[r²SCAN] amorphous multicomponent oxide with In, Ga and Zn cations in a mole ratio of 1:4:1, O atom (bonded to 1 In and 2 Ga; 2.72 Å from the defect) at an O vacancy holding two H (charge 0; as two H on metals; the missing O was bonded to 3 Ga and 1 Zn; nearest metals Ga at 1.7 Å, Ga at 2.0 Å, Ga at 2.4 Å, Zn at 2.7 Å and Ga at 3.5 Å) (remark: not checked against measurements; a learned potential made the glass; with the core hole its sign may differ): O 1s BE shift (initial state only) vs. mean O BE of the defect-free film = 0.12 eV, initial-state chemical shift of the O 1s XPS binding energy from the same atom's defect-free value = 0.23 eV
[PBEsol] Al1 Ni3 in Pm-3m, L12 structure, in shear on (111) along [11-2], other stresses relaxed: true shear stress at a shear strain of 1.4% = 0.89 GPa, true shear stress at a shear strain of 3.5% = 2.05 GPa, true shear stress at a shear strain of 7% = 3.40 GPa, true shear stress at a shear strain of 10.5% = 4.05 GPa
[rev-vdW-DF2] bare Ir(111) surface, ordered monolayer of the sulfonic acid C6H6O3S (R-SO3H → RSO3* + ½ H2, R = phenyl), 3.93 molecules per nm², 2 per cell (remark: this kind of calculation missed its lab check; such changes were mostly too negative): coating-induced work function change = -3.19 eV
[r²SCAN] amorphous In-Zn-O with In:Zn = 2:1, O atom (of those within 4 Å) whose 1s level changes most at an O vacancy holding two H (charge 0) (remark: such values missed their lab check; a learned potential made the glass; some sites aren't minima in HSE06; some sites include a lasting rearrangement of the glass): mean magnitude of the ¹⁷O quadrupolar coupling constant C_Q over 8 sites = 3.34 MHz, ¹⁷O NMR quadrupolar coupling magnitude abs(C_Q), lowest of 8 sites = 1.77 MHz, unsigned ¹⁷O QCC (C_Q), max. over 8 sites = 5.34 MHz, 1σ spread in the magnitude of C_Q(¹⁷O) across 8 sites = 1.33 MHz
[r²SCAN+rVV10 on rescaled r²SCAN geometries] N3 Ta4 in I4/mmm, F hopping between interstitial positions, on the way F takes a site of N and pushes that atom out (remark: not checked against measurements): classical energy barrier to three-dimensional migration (no ZPE) = 2.61 eV, energy barrier to diffusion in 3D with zero-point vibrational energy from r2SCAN = 2.61 eV
[LAK on r²SCAN geometries] amorphous Ga-Zn oxide (Ga:Zn = 1:5), Zn atom (bonded to 4 O; 3.47 Å from the defect) at interstitial H (charge +1; as a hydroxyl; nearest metals Ga at 2.5 Å, Zn at 2.6 Å, Zn at 2.9 Å, Zn at 2.9 Å and Zn at 3.0 Å) (remark: such values missed their lab check; a learned potential made the glass): ⁶⁷Zn quadrupolar coupling constant C_Q = 22.3 MHz
[LAK on r²SCAN geometries] amorphous In-Zn-O with In:Zn = 1:1, O atom (bonded to 4 In; to 3 In without the defect; 3.20 Å from the defect) at an O vacancy (charge +2; the missing O was bonded to 3 In and 1 Zn; nearest metals Zn at 1.8 Å, In at 2.5 Å, In at 2.7 Å, In at 2.7 Å and Zn at 3.0 Å) (remark: such values missed their lab check; a learned potential made the glass; includes a lasting rearrangement of the glass): electric quadrupole coupling constant C_Q of the O-17 nucleus = 1.65 MHz
[r²SCAN+rVV10 on rescaled rev-vdW-DF2 geometries] interstitial nitrogen just below the Ni/Si-terminated (010) surface of NiSi, axes b < a < c, the most weakly bound atom of an adsorbed layer of 10.4 N atoms/nm² (6 per cell), with the others left on the surface, most stable site up to 2.15 Å deep (remark: the same calculation in rev-vdW-DF2 missed its lab check on pure metals; a host atom moved far off its site; metastable, as a structure with a displaced host atom lies lower): energy relative to the N adatom = 0.81 eV